DFT results

1. CuZr15O32 [P1], (001) surface: r2SCAN meta-GGA (remark: may be polar) γ_surf 1.29 J/m²